Calculated properties

Sc2Y2La (P4/mbm) | r²SCAN | interband contribution to ε_2 at 3 eV 8.9 | interband contribution to ε_2 at 5 eV 3.9
CuAu2InTe4 (I-42m) | r2SCAN+rVV10 | In quadrupolar coupling magnitude 17.7 MHz | highest NQR transition frequency for In 2.96 MHz | V_zz at the Te nucleus -15.0 ×10²¹ V/m² | asymmetry parameter of the electric field gradient at Te 0.06
ZrV3B4 (Pmm2) | r²SCAN | volume-specific absorption cross-section σ_abs/V of a small sphere in H₂O (400–700 nm) 12 μm²/μm³ | volume-specific absorption cross-section σ_abs/V of a small sphere in H₂O (700–1350 nm) 4.8 μm²/μm³
PdLa4Ge2 (I-42d) | r²SCAN | La 5d partial density of states at the Fermi level per eV per La atom 1.06 | La 4f partial density of states at the Fermi level per eV per La atom 0.080 | Pd 4d partial density of states at the Fermi level per eV per Pd atom 0.11 | Ge 4s partial density of states at the Fermi level per eV per Ge atom 0.017 | Ge 4p partial density of states at the Fermi level per eV per Ge atom 0.22
C6H12F6O8S4Sr (C2/c) | r2SCAN+rVV10 | C44 9.6 GPa | C55 9.3 GPa | C66 6.1 GPa | C15 -0.1 GPa | C25 -1.1 GPa | C35 -2.4 GPa
HgPF6Br (P1) | r2SCAN+rVV10 | electron band mass 0.47 m_e
Ga2Au3Ca3 (Cmcm) | r²SCAN | Ca 3d partial density of states at the Fermi level per eV per Ca atom 0.46 | Au 5d partial density of states at the Fermi level per eV per Au atom 0.080 | Ga 4s partial density of states at the Fermi level per eV per Ga atom 0.035 | Ga 4p partial density of states at the Fermi level per eV per Ga atom 0.71
GaZn2 (Cmcm) | r²SCAN | reflectance at 450 nm 89 % | reflectance at 550 nm 85 % | reflectance at 633 nm 81 % | reflectance at 650 nm 81 %
VTa4S8 (P63/mmc) | r²SCAN | volume per atom 18.1 Å^3/atom
Ir2Rh3Y2B4 (Fmmm) | r²SCAN | modulus of elasticity in shear 107 GPa | Young's modulus (Y) 275 GPa | ν 0.28 | density ρ 10.2 g/cm^3 | bulk modulus 208 GPa | elastic anisotropy index Aᵁ 0.29
InAgY6 (I4/mmm) | r²SCAN | n(In 5p) per atom summed over filled states 2.7 | occupied In 5p band center relative to the Fermi level -1.63 eV
RhCuTlCl6 (C2) | r2SCAN+U+rVV10 | T_N 3.5 K | T_ord (mean field) 4.8 K | Curie–Weiss θ -0.56 K | bandwidth of the spin-wave dispersion 3.2 meV
VFeCl6 (C2/c) | r2SCAN+U+rVV10 shifted to the HSE06 gap | principal refractive index at 589 nm (axis inclined 4° to c) 2.04 | principal refractive index at 589 nm (axis close to the bc-plane normal) 2.18 | RI at 589 nm (along b) 2.19
GaZn2AuSr (Imm2) | r²SCAN | volume per atom 20.8 Å^3/atom
MoO(P2O7) (Pnma) | r²SCAN | n(Mo 4d) per atom summed over filled states 3.4 | VBM-referenced center of mass of the occupied Mo 4d partial DOS -5.40 eV | n(P 3p) per atom summed over filled states 1.1 | VBM-referenced center of mass of the occupied P 3p partial DOS -6.09 eV | n(O 2p) per atom summed over filled states 4.9 | VBM-referenced center of mass of the occupied O 2p partial DOS -3.64 eV
LaPS (Pnma) | r²SCAN | interband contribution to ε_2 at 0.5 eV 11 | interband contribution to ε_2 at 0.75 eV 6.9 | interband contribution to ε_2 at 1 eV 5.2 | interband contribution to ε_2 at 1.25 eV 5.4 | interband contribution to ε_2 at 1.5 eV 4.6 | interband contribution to ε_2 at 2 eV 4.8